formula	case	functional	remark	result
pristine (111) facet of Cu	ordered monolayer of the phosphonic acid C6H7O3P (R-PO(OH)2 → RPO3* + H2, R = phenyl), 4.55 molecules per nm², 2 per cell	rev-vdW-DF2	-	average number of bonds formed with the substrate 6 per molecule; average O(molecule)–Cu(surface) bond distance 2.10 Å
V_O–2H complex near the interface of a-HfO$_{2}$ on a-In$_{2}$O$_{3}$	0.6 Å into the amorphous In2O3 from interface 1	TASK	one site in one model; shallow levels aren't counted; the passivant doesn't stay bonded at the defect; includes a wider rearrangement of the stack	most stable charge state over the full E$_{F}$ range of the a-In$_{2}$O$_{3}$ bandgap 4 e
gas-phase protolysis Rh(acac)(cod) + HCl → Rh(cod)Cl + Hacac	Hacac: acetylacetone (enol), acac: acetylacetonate, cod: 1,5-cyclooctadiene	ωB97X-D3(BJ)	-	reaction entropy ΔS$_{r}$ (298 K, 1 bar) 56.7 J/(mol K); zero-point vibrational energy contribution to the heat of reaction 10.0 kJ/mol
CH$_{3}$NH$_{2}$(ads) → CH$_{3}$(ads) + NH$_{2}$(ads) on W(110)	-	r²SCAN+rVV10//rev-vdW-DF2	not checked against measurements	reaction energy relative to isolated adsorbed species, without coadsorbate interactions -1.47 eV
0.5 ML O(3-fold hollow)/Mo(110)-(2×1)	reacted SiMe3(OEt) (split into C3H9Si (on O) and C2H5O (on Mo)), coverage 0.89 per nm²	r²SCAN on r²SCAN+rVV10 geometries	other products may be lower	Φ (with adsorbate) 3.92 eV
C vacancy with 3 N in place of 3 Si beside it near the interface of SiO2 on the polar faces of 4H-SiC	3.8 Å into the 4H-SiC from interface 1, the Si face, (0001), of 4H-SiC against SiO2	hybrid DFT (HSE06)	one site in one model	integrated spin density in charge state 0 1 μB; largest Hirshfeld atomic magnetic moment, on Si, in charge state 0 0.44 μB
antipolar Pbca phase of ZrO$_{2}$ with Al substituted on 6.25% of the cation sites and 1.56% of the O sites vacant for charge compensation	clamped to the polar phase's (111) plane at -3% biaxial strain, in its own lowest orientation, one quasi-random Zr30Al2O63 cell	DFT (LDA)	not checked against measurements	shortest edge length of the pseudo-cubic unit cell 4.944 Å; middle pseudocubic lattice parameter 4.988 Å; longest edge of the pseudocubic cell 5.121 Å
fluorinated monoclinic HfO2(-111), with 18.3 F per nm²	reaction Hf(PMe3)* + 4 F* → Hf vacancy + HfF4(PMe3)(g) at a top Hf atom (originally bonded to already come out onto the surface, 6.3 Å from its site, and has 6 F), in a rebuilt form of the surface, 1.31 nm² cell	ωB97M-V//r²SCAN+rVV10	not checked against measurements; a state may be metastable; the surface has many rebuilt forms, and lower ones may exist; the surface is metastable, as it has a lower form	energy required for desorption of the etch product 3.74 eV